Calculations on the reaction OH(surface) + 1/2 Cl2(g) → Cl(surface) + 1/2 O2(g) + 1/2 H2(g) on hydroxylated MgO(111), with 13.1 bridging OH per nm², after replacing 3.3 OH per nm² by Cl (0.92 nm² cell) with rev-vdW-DF2//r2SCAN+rVV10 (remark: not checked against measurements) yield a mean reaction energy (from zero up to this coverage) of 1.38 eV.
Calculations on an O atom (bonded to 1 Ga and 2 Zn; 2.90 Å from the defect) at an O vacancy (charge +2; the missing O was bonded to 4 Zn; nearest metals Zn at 1.9 Å, Zn at 2.4 Å, Zn at 2.7 Å, Zn at 2.8 Å and Ga at 3.1 Å) in amorphous Ga-Zn oxide (Ga:Zn = 1:5) with LAK on r2SCAN geometries (remark: such values missed their lab check; a learned potential made the glass; includes a lasting rearrangement of the glass) yield a quadrupole coupling C_Q of ¹⁷O of 4.40 MHz.
With r2SCAN+rVV10, we obtain for the etch step (*O)2TiF2 + H2O(g) → (*O)TiF2(OH) + *OH (H2O breaking the Ti-O back bond; once the site has reacted with 1 HF; Ti in place of the reacting Si atom; the site also has a dative bond to *OH) on (101) surface of α-cristobalite SiO2 with a single-silanol density of 4.9 nm⁻² (supercell cross-section 1.63 nm²) a calculated gap of the thin slab with its surface states (before the step) of 4.55 eV and a calculated gap of the thin slab with its surface states (with the products adsorbed) of 3.91 eV.
Calculations on an isolated pair of neutral S and Hg atoms (lowest electronic state found, relative to the separate atoms) with scalar-relativistic LDA (remark: not checked against measurements) yield an interaction energy (1.3 Å apart) of 34.71 eV, an interaction energy (1.4 Å apart) of 21.52 eV, an interaction energy (1.5 Å apart) of 12.84 eV, an interaction energy (1.6 Å apart) of 7.162 eV, an interaction energy (1.8 Å apart) of 1.220 eV and an interaction energy (2 Å apart) of -0.900 eV.
Calculations on the reaction O-H* + Hf(NMe2)4 → O-Hf(NMe2)3* + HNMe2 (Hf(NMe2)4 = tetrakis(dimethylamido)hafnium) at a full inhibitor layer of hexanethiol (bound by HexSH + OH* → C6H13S* + H2O; 4.2 per nm²), less one molecule per cell, on a-HfO2 slab with 6.7 surface OH per nm² (simulation cell cross-section 1.19 nm²) with optB88-vdW//r2SCAN+rVV10 (remark: not checked against measurements; an unconfirmed saddle; one patch of a glass that a learned potential made) yield a transition-state energy (relative to the separated reactants) of 0.09 eV, an activation barrier (from the adsorbed state) of 1.19 eV and a shift of the transition-state energy by the inhibitor (inhibited less uninhibited surface, each at its best site) of 2.10 eV.
With PBE0-D3(BJ), we obtain for the gas-phase reaction AsH2(tBu) → As(tBu) + H2 (remark: not checked against measurements) a reaction enthalpy at 298 K of 166.5 kJ/mol and a reaction entropy at 298 K and 1 bar of 119 J/(mol K).
With HSE06 on r2SCAN geometries, we obtain for an In atom (bonded to 5 O at 1.99 to 2.37 Å) in low-density amorphous InGaZnO4 (4.75 g/cm³) (defect-free quenched configuration #4) (remark: such values missed their lab check, which had only other elements; a learned potential made the glass) a quadrupole coupling C_Q of ¹¹⁵In of -260 MHz.
With r2SCAN, we obtain for N on Ge's site in zinc-blende GeSi (space group F-43m) (ordered model, neutral, 1 unpaired electron, N relaxed off the site) a displacement of N from the lattice site of 0.63 Å.
With PBEsol, we obtain for Zr-substituted rutile TiO2 (3 Zr_Ti per 8-f.u. cell) (1 SQS, zero stress, SG Cm, ideal rutile axes a ≤ b, single domain, 0 K, const. strain) (remark: the same calculation in r2SCAN+rVV10 missed its lab check; the cell is polar, so this may be a frozen ferroelectric's response; undoped rutile TiO2 comes out much too soft) a mean static permittivity of 78.1, a static permittivity along a of 70.4, a static permittivity along b of 65.2 and a static permittivity along c of 98.6.
With PBEsol, we obtain for wurtzite AlN co-doped with Ca (8.33% of cation sites) and Si (8.33% of cation sites) ((0001) layer biaxially strained by +1%, one Al40Ca4Si4N48 quasirandom cell, no configurational averaging) (remark: the same calculation in r2SCAN+rVV10 missed its lab check) an electromechanical coupling kt² of 10.6 %.
Calculations on Ru adatom on freestanding pristine h-BN monolayer, biaxially stretched by 4% with HSE06+rVV10 on r2SCAN+rVV10 geometries (remark: the same calculation in r2SCAN+rVV10 missed its lab check) yield a binding energy (at its deepest site, against the free atom, positive if bound) of 1.17 eV and an energy relative to the free atom (at the transition state for passing through) of 3.61 eV.
Calculations on an unsupported 1.17-nm-thick nanosheet with (110) faces, made of Ta (tantalum) (space group Im-3m, #229) (5 layers of atoms, upper face decorated with ordered oxygen adatoms (6.5 nm⁻²), J ∥ [001], T = 300 K) with r2SCAN (remark: not checked against measurements) yield a ballistic conductance per width (Fermi level shifted by -0.2 eV) of 20.7 G₀/nm, a ballistic conductance per width (Fermi level shifted by -0.1 eV) of 20.4 G₀/nm, a ballistic conductance per width (Fermi level shifted by +0.1 eV) of 19.3 G₀/nm and a ballistic conductance per width (Fermi level shifted by +0.2 eV) of 19.0 G₀/nm.
With PBEsol + dilute-defect thermodynamics, we obtain for Ti on Si's site in TiSi2 (space group Fddd) (with a the shortest axis and c the longest) (remark: not checked against measurements) an effective formation energy at low temperature (stoichiometric crystal) of 2.48 eV.
Calculations on the reaction O-H* + HfCl4 → O-HfCl3* + HCl at a full inhibitor layer of (dimethylamino)trimethylsilane (bound by SiMe3(NMe2) + H* → SiC3H9* + C2H7N; 2.0 per nm²), less one molecule per cell, on β-Si3N4(0001) with 6.0 OH/nm² and 6.0 NH/nm² (simulation cell cross-section 1.50 nm²) with rev-vdW-DF2//r2SCAN+rVV10 (remark: not checked against measurements; from a constrained structure, not a true saddle; the slab has a lower form) yield a transition-state energy (relative to the separated reactants) of -0.19 eV, an activation barrier (from the adsorbed state) of 1.41 eV and a shift of the transition-state energy by the inhibitor (inhibited less uninhibited surface, each at its best site) of -0.48 eV.
With DD-PBE0 on HSE06 geometries, we obtain for a vacancy of Zr in monoclinic ZrO2 (space group P21/c) (charge -3, spin 1/2, about C1 symmetry, nucleus: Zr with 7 O at 1.96 to 2.32 Å, 4.68 Å from the atom with the most spin) (remark: this charge is never the stable one; the isotropic part is numerically unsure by about 3 MHz; the isotropic part lacks core polarization) an isotropic ⁹¹Zr hyperfine coupling a of -1.57 MHz.
Calculations on a (100)-oriented surface of NiSi (nickel monosilicide) (space group Pnma, #62) (outer planes as cut: Si/Si/Ni/Ni at depths of 0.0/0.7/1.6/1.7 Å, axes: 5.2 × 3.4 × 5.6 Å) with r2SCAN+rVV10//rev-vdW-DF2 (remark: not checked against measurements) yield a surface energy (at mid-range chemical potentials) of 2.66 J/m².
Calculations on C solute atom at an Sb lattice site, coherent TB on (111), in GaSb (gallium antimonide) (space group F-43m, #216) (twinned by rotation, not reflection, net charge -1) with HSE06 on r2SCAN geometries (remark: not checked against measurements) yield a segregation energy (on the site nearest the fault plane, negative if bound, from the side of the polar fault on which the guest's energy is lower) of 0.049 eV and a segregation energy (on the lowest site near the fault, negative if bound, from the side of the polar fault on which the guest's energy is lower) of 0.004 eV.
With ωB97X-D3(BJ), we obtain for the gas-phase silylation TS for In(CH3)3 + SiHCl3 → In(SiCl3)(CH3)2 + CH4 (on the singlet potential energy surface) a In-C distance (breaking bond) of 2.37 Å, a In-C Mayer bond order (breaking bond) of 0.57, a H-Si distance (breaking bond) of 1.81 Å, a H-Si Mayer bond order (breaking bond) of 0.47, a In-Si distance (forming bond) of 2.89 Å and a In-Si Mayer bond order (forming bond) of 0.28.
Calculations on an O atom (bonded to 3 In and 1 Ga; 3.82 Å from the defect) at an O vacancy (charge +2; the missing O was bonded to 3 In and 1 Zn; nearest metals In at 2.4 Å, In at 2.4 Å, In at 2.5 Å, Zn at 2.5 Å and Zn at 3.2 Å) in amorphous In-Ga-Zn oxide (In:Ga:Zn = 4:1:1) with HSE06 on r2SCAN geometries (remark: such values missed their lab check; a learned potential made the glass) yield a quadrupole coupling C_Q of ¹⁷O of 2.38 MHz.
Calculations on CH3NH2* → CH2NH2* + H* on Mo(321) with harmonic transition-state theory on r2SCAN+rVV10//rev-vdW-DF2 (remark: the same calculation in rev-vdW-DF2 missed its lab check on barriers) yield a log10 of the forward rate constant in s⁻¹ (200 °C) of 6.9, a log10 of the forward rate constant in s⁻¹ (300 °C) of 7.8, a log10 of the forward rate constant in s⁻¹ (400 °C) of 8.4, a log10 of the backward rate constant in s⁻¹ (300 °C, per site at unit coverages) of -0.4 and a log10 of the reaction probability per collision from the gas (300 °C) of 0.0.
Calculations on the gas-phase dissociative electron attachment e⁻ + PhNO2 → C6H4NO2⁻ (SMILES O=[N+]([O-])c1[c]cccc1) + H (parent molecule: nitrobenzene) with ωB97M-V//ωB97X-D3(BJ) (remark: not checked against measurements) yield a thermochemical threshold energy at 0 K of 2.83 eV.
Calculations on thermal ALD of Rh on Rh(111) from RhCl3, then O2, then NH3 (doses: 10 Pa for 2 s then 100 Pa for 10 s then 100 Pa for 10 s, with 5 s purges) with a mean-field microkinetic model on RPBE//rev-vdW-DF2 (worse than guessing on published processes) (remark: this model missed its lab check; no growth of Rh, with solid RhO2 favoured; that may be false, as this functional puts deposition too far uphill; not yet steady) yield a net Rh growth per cycle (200 °C) of 0.00 atoms/nm².
Calculations on the unimolecular decomposition of SiHFI(g) to SiFI(g) and H(g) with PBE0-D3(BJ)//ωB97X-D3(BJ) (remark: not checked against measurements) yield a bond dissociation energy at 0 K of 2.01 eV.
With r2SCAN+rVV10, we obtain for one H2O molecule in amorphous silicon oxycarbide with 9% C and no H (modelled as Si42C10O64) (at one cell's bottleneck, in a ring of 14 Si, 2 C and 12 O atoms, centred 2.95 Å from the nearest atom of the undisturbed glass, closest contact H to O 2.17 Å) (remark: not checked against measurements; the glass is a bond-switching model; for the intact gas, which may also react with the glass) a barrier to permeation (highest point of the easiest path through the glass, relative to the free gas) of -0.29 eV, a barrier to diffusion (highest point of the easiest path through the glass, relative to the lowest site) of 0.34 eV and a zero-point correction to the barrier to permeation of 0.06 eV.
With r2SCAN, we obtain for a C dangling bond (backed by three Si, a C adatom over a second-layer C) near the interface of nitrided SiO2 on the polar faces of 4H-SiC (0.5 Å into the amorphous SiO2 from interface 1, the Si face, (0001), of 4H-SiC against nitrided SiO2, total charge +1, reaction: C-H + H on an anion → bare C + H2) (remark: one path at one site in one model; the bonds that change differ from those named; an end point may not be fully relaxed; more than one step, with one saddle converged; the same calculation in HSE06 missed its lab check) a reverse barrier of 0.98 eV.
Calculations on a surface Ru atom (bonded to 9 Ru, and to Cl of the adsorbate; level with the adsorbate-free surface's top heavy atom; one of 3 alike) beside reacted HCl (split into Cl (on Ru) and H (on Ru)) on clean Ru(0001) surface (coverage = 0.99/nm2) with r2SCAN ΔSCF on r2SCAN+rVV10 geometries (remark: other products may be lower) yield a core-level Ru 3d5/2 binding energy (from the Fermi level, calibrated to one measured line) of 279.73 eV, a core-level Ru 3d5/2 binding-energy shift (relative to the substrate's own line) of -0.26 eV, an initial-state part of the Ru 3d5/2 shift (relative to the substrate's own line) of -0.21 eV and a final-state (screening) part of the Ru 3d5/2 shift (relative to the substrate's own line) of -0.05 eV.
With r2SCAN-D4/SMD//B3LYP-D4, we obtain for the aqueous cleavage of the Si-O bond of SiF3-OB(OH)3⁻ (a cluster model of borosilicate glass) by water (associative reaction in pure water with 3 more waters included explicitly) (remark: this method missed its lab check; no saddle was found, so a constrained structure stands in for it) a Gibbs energy of the fourth transition state relative to the separated reactants (Si-O breaks, 25 °C) of 14.4 kJ/mol.
Calculations on the gas-phase reaction InH3(py) → InH3 + pyridine (py: pyridine) with PBE0-D3(BJ) (remark: this method missed its lab check) yield a bond dissociation enthalpy at 298 K of 80.0 kJ/mol and a reaction entropy at 298 K and 1 bar of 140 J/(mol K).
Calculations on an unsupported 0.69-nm-thick nanosheet with (100) faces, made of NbAs (niobium arsenide) (space group I41md, #109) (4 layers of atoms, upper face decorated with ordered hydrogen adatoms (2.4 nm⁻²), J ∥ [001], T = 300 K) with PBEsol on rescaled r2SCAN geometries (remark: not checked against measurements; a slightly lower magnetic state may exist; for the clean film: a slightly lower magnetic state may exist) yield a ratio to the clean film's ballistic conductance (along the same crystal direction) of 1.08.
With RPBE//r2SCAN+rVV10, we obtain for the reaction Cu* + 2 Cl* + N2H4(g) → Cu vacancy + CuCl2(N2H4)(g) at a top Cu atom (originally bonded to 4 Cl) on CuCl2 (001) surface (1.67 nm^2 surface supercell) (remark: not checked against measurements; a lower magnetic state may exist; its electronic state is in doubt) an overall reaction energy per atom removed of 0.28 eV.
Calculations on the aqueous cleavage of the Si-Ge bond of Si(OSiH3)2(GeH3)-GeH3 (a cluster model of SiGe under its native oxide) by HF2⁻ (3 further explicit waters, etchant at 1 mol/L, associative path) with ωB97M-V/C-PCM//B3LYP-D4 (remark: this method missed its lab check) yield a Gibbs energy of the product complex relative to the separated reactants (25 °C) of -99.1 kJ/mol.
With ωB97X-D3(BJ), we obtain for gaseous RuO3⁺ (doublet, cation of: ruthenium trioxide) a Ru-O distance (center to ligand) of 1.635 Å and a O-Ru-O angle of 114 degrees.